DFT results

RuNiSi (space group F-43m, cubic); PET-OMat-S (machine-learned potential); volume 14.0 Å³ per atom
CaF2-type NiSi2; r2SCAN meta-GGA; density of states within about 0.2 eV of the Fermi level 0.272 states/eV per atom; mean Fermi velocity 7.216 10⁵ m/s
MnFe2 (space group C2/m, monoclinic), under biaxial strain of -0.75% in the (001) plane; DFT (PBEsol); lattice constant a 7.657 Å; lattice constant b 3.416 Å; lattice constant c 2.457 Å; density 9.003 g/cm³; mean distance to the nearest neighbour 2.401 Å; shortest distance from Fe to its first shell of neighbours 2.387 Å
Sn3PbO4, two-dimensional crystal, +1.6% in-plane uniaxial strain perpendicular to the shortest lattice vector; rSCAN; theoretical band gap 2.99 eV
FeCr2O4 (space group Fd-3m), +2% uniaxial strain along [110], other dimensions held; DFT (PBEsol); largest spin moment on one atom 3.048 μB; energy relative to the unstrained cell 3.742 meV/atom; uniaxial stress, positive in tension 5.764 GPa
GaBNP (space group Amm2); r²SCAN+rVV10; formation energy 0.13 eV per atom
In4AlP5 (space group R3m); DFT (PBE); density 4.218 g/cm³; mean distance to the nearest neighbour 2.513 Å; lattice constant a 4.148 Å; lattice constant c 50.83 Å; mean distance from the P site to its 4 nearest neighbours 2.541 Å
PtIrSi2 (space group Pmn21, orthorhombic), under biaxial strain of -1% in the (001) plane; DFT (PBEsol); density of states within about 0.2 eV of the Fermi level 0.132 states/eV per atom; energy relative to the unstrained cell 3.629 meV/atom; mean in-plane stress, positive in tension -3.969 GPa
LaGdB12 (space group Fm-3m, cubic), [110] axis strained by +2%, remaining dimensions unchanged; DFT (PBEsol); density of states within about 0.4 eV of the Fermi level 0.387 states/eV per atom; spin polarisation near the Fermi level -69.89 %; largest spin moment on one atom 6.616 μB; energy relative to the unstrained cell 3.800 meV/atom; uniaxial stress, positive in tension 6.194 GPa
Sr2HfRuO6 (space group P4/mmm, tetragonal); r2SCAN meta-GGA (remark: doubtful: it includes the strain energy of another functional's geometry); formation energy -2.81 eV per atom
VTiCN (space group R3m, rhombohedral), uniaxial [0001] strain of -1.5%; DFT (PBE); density of states within about 0.2 eV of the Fermi level 0.407 states/eV per atom; mean Fermi velocity 4.535 10⁵ m/s
ordered Sn0.25Si0.75 (space group P3m1, trigonal), pressurized to 3 GPa; DFT (PBE); volume 23.1 Å³ per atom
AlCNi3 (space group Pm-3m, cubic), uniaxial [110] strain of +3%; rev-vdW-DF2; density of states within about 0.2 eV of the Fermi level 0.419 states/eV per atom
ZrI4 (space group C2/c, monoclinic), under biaxial strain of -1.5% in the (001) plane; PBE+D3(BJ); lattice constant a 13.29 Å; lattice constant b 8.138 Å; lattice constant c 7.092 Å; density 5.186 g/cm³; mean distance to the nearest neighbour 2.779 Å; shortest distance from Zr to its first shell of neighbours 2.710 Å; vs observed: unstrained ZrI4 (cubic, Pa-3): density 4.85 g/cm³ (298 K)
Ba3ZrTi2O9 (space group P4mm, tetragonal), under biaxial strain of +1% in the (001) plane; DFT (PBEsol); strain normal to the (001) plane -1.036 %
InSbSeTe2, sheet, -1% biaxial strain in its plane; DFT-LDA (remark: doubtful: the k-points may have missed a band edge, or a crossing of bands); ionization energy 5.56 eV
ordered Hg0.5Zn0.5Te (space group R3m, rhombohedral), in the CdZnTe2 lattice; PBE0; theoretical smallest direct gap 1.557 eV
K2SbNbO6 (space group Fm-3m, cubic); MACE-MPA-0 (machine-learned potential); bulk modulus 149 GPa
PbOsPAs (space group P3m1, trigonal); DFT (PBEsol); density of states within about 0.2 eV of the Fermi level 0.626 states/eV per atom; mean Fermi velocity 4.651 10⁵ m/s
TaW2CuAl7 (space group Cm, monoclinic); DFT (PBE); formation energy -0.13 eV per atom
Ti4CoNiCu2 (space group P4mm, tetragonal), under biaxial strain of +2.4% in the (110) plane; r2SCAN meta-GGA; magnetic moment 0.17 μB per atom
W5Ge3 (space group I4/mcm); DFT (PBEsol); density 15.73 g/cm³; mean distance to the nearest neighbour 2.556 Å; lattice constant a 9.789 Å; lattice constant c 5.009 Å; mean distance from the W site to its first shell of neighbours 2.771 Å; vs observed: a = 6.25, c = 11.72 Å (Cr5B3 type, quenched from 77 kbar synthesis, X-ray powder diffraction)
ordered Ga0.5Al0.5P0.75As0.25 (space group Amm2, orthorhombic), uniaxial [010] strain of -2.4%; DFT (PBE); energy relative to the unstrained cell 5.033 meV/atom; uniaxial stress, positive in tension -3.091 GPa
Ge7C (space group P3m1, trigonal); DFT-LDA (remark: doubtful: it includes the strain energy of another functional's geometry); formation energy 0.37 eV per atom
antiperovskite Sr3PbO (space group Pm-3m); SevenNet-l3i5 (machine-learned potential); shear modulus (Hill average) 19.73 GPa; Young's modulus (Hill average) 49.30 GPa; elastic constant C11 57.95 GPa; elastic constant C12 20.16 GPa; elastic constant C44 20.31 GPa; Poisson's ratio (Hill average) 0.249
TiNbGe2Si2 (space group C2, monoclinic), [100] axis strained by +1%, remaining dimensions unchanged; DFT (PBE); density of states within about 0.2 eV of the Fermi level 0.279 states/eV per atom
NiPd5Ge2Si (space group Pm, monoclinic); LAK; density of states within about 0.2 eV of the Fermi level 0.230 states/eV per atom
MgB2Cl8 (space group P-3m1, trigonal); PBE+D3(BJ); formation energy -1.11 eV per atom
NbTi3Si2Ge2 (space group Pmm2); DFT (PBEsol); formation energy -0.49 eV per atom
In6Al2N7As (space group Cm, monoclinic); DFT (PBE); volume 15.9 Å³ per atom
VO (space group R-3m), +1% uniaxial strain along [0001]; DFT (PBE); mean transverse strain -0.189 %
TiSnSi2O8 (space group P3, trigonal), in the GeSnSi2O8 lattice; DFT (PBE); theoretical band gap 3.64 eV